Simulation summary

We ran HSE06 on BaGeAs₂O₈ (space group C2/m, No. 12) (+0.8% biaxial strain in the (001) plane) and found that its calculated direct gap E_g,dir is 5.008 eV and its median energy of optical transitions is 12.18 eV. We ran r2SCAN on K₂HfHF₅ (space group Amm2, No. 38) and found that its volume is 13.2 Å³ per atom. We ran SCAN on Ta2MoO8 (space group Cmm2) (+2.25% shear strain between [010] and [001]) (remark: doubtful: the cells may differ in a second way, such as a distortion that only some of them made, so their differences needn't come from the stated change) and found that its calculated electronic band gap is 1.55 eV. We ran WC on NbNi₃ (space group P6₃/mmc, No. 194) and found that its DOS near E_F (about ±0.2 eV) is 0.577 states/eV per atom. We ran PBEsol+DMFT on TiFe₄In (space group F4̄3m, No. 216) (+2.4% biaxial strain in the (111) plane, other dimensions held) and found that its largest lasting magnetic moment of any d shell in the paramagnetic regime is 1.252 μB, its maximum instantaneous local moment of a d shell is 2.114 μB and its quasiparticle mass enhancement is 2.848. We ran HSE06 on Ru₄Ni₅ (space group I4/mmm, No. 139) and found that its volume is 11.8 Å³ per atom. We ran PBEsol on WIrNi₂ (space group I4/mmm, No. 139) (remark: without LO-TO splitting) and found that its highest Γ-point phonon frequency is 251 cm^-1. When Mg2HgSnSe4 (space group Pmm2) is calculated with HSE06, the calculated electronic band gap is 0.00 eV. When CaAg₂AlSe₄ (space group I222, No. 23) is calculated with PBEsol, the heat of formation is -0.75 eV atom⁻¹. When Li₃NpSe₄ (space group Fmmm, No. 69) is calculated with r2SCAN, the volume is 21.7 Å³ per atom. When HRhS2 (space group Pmn21) is calculated with evGW0@r2SCAN, the calculated direct gap E_g,dir is 1.336 eV and the median energy of optical transitions is 3.509 eV. We ran HSE06 on Al₃BAs₃Sb (space group Amm2, No. 38) (-2% uniaxial strain along [001]) and found that its calculated electronic band gap is 1.42 eV.